Computed values

non-crystalline In2O3, In atom (bonded to 5 O; 2.94 Å from the defect) at interstitial H (charge +1; as a hydroxyl; nearest metals In at 2.6 Å, In at 2.7 Å, In at 2.8 Å, In at 2.9 Å and In at 3.1 Å) / LAK on r²SCAN geometries (remark: such values missed their lab check, which had only other elements; a learned potential made the glass) / ¹¹⁵In quadrupolar coupling constant C_Q: 260 MHz
Si32C16O48H32 model of organosilicate glass (SiCOH) in which one bridge in four is CH2, reaction Si-O + NH3 → Si-NH2 + H-O of one molecule with one Si-O bond, scission of a representative 1.62 Å bond, with 4 O around the attacked silicon and 2 Si subtending 136° at the leaving oxygen / transition-state theory on r²SCAN+rVV10 (remark: not checked against measurements; the glass is a bond-switching model; no tunnelling or back reaction) / log10 of the pre-exponential factor in s⁻¹ at 25 °C, including the zero-point contribution: 14.6 / intrinsic rate constant at 400 °C with the molecule in place at the bond (log10 of the value in s⁻¹): -3.3 / log10 of the reaction rate per bond in s⁻¹ at 400 °C, in equilibrium with the gas at 1 bar: -10.3 / log10 of the pre-exponential factor in s⁻¹ at 400 °C, including the zero-point contribution: 13.4 / intrinsic rate constant at 900 °C with the molecule in place at the bond (log10 of the value in s⁻¹): 3.5 / log10 of the reaction rate per bond in s⁻¹ at 900 °C, in equilibrium with the gas at 1 bar: -3.6